Calculations on the nearest metal to an H on metal at an O vacancy holding one H (charge -1; with two electrons trapped on metals) in amorphous InGaZnO4 (cooled at 3 K/ps) with HSE06 ΔSCF on r²SCAN geometries (remark: not checked against measurements; a learned potential made the glass; most sites may ionize in a larger cell; some sites include a lasting rearrangement of the glass; most sites are probably less stable than at charge +1) yield a 1-standard-deviation spread of the Ga 2p XPS chemical shift over the 6 sites at which that atom is gallium of 0.33 eV. With LAK ΔSCF on r²SCAN geometries, we obtain for a metal with a share of the trapped electrons at an O vacancy holding one H (charge -1; with two electrons trapped on metals) in Ga<sub>2</sub>O<sub>3</sub> (amorphous) (remark: not checked against measurements; a learned potential made the glass; some sites include a lasting rearrangement of the glass; most sites are probably less stable than at charge +1) a 1-standard-deviation spread of the Ga 2p XPS chemical shift over the 22 sites at which that atom is gallium of 0.31 eV. Calculations on the metal atom (of those within 4 Å) whose 1s level changes most at an O vacancy (charge +2) in amorphous indium-gallium oxide (1:2 In:Ga) with LAK ΔSCF on r²SCAN geometries (remark: not checked against measurements; a learned potential made the glass; some sites include a lasting rearrangement of the glass) yield a 1-standard-deviation spread of the Ga 2p XPS chemical shift over the 6 sites at which that atom is gallium of 0.47 eV.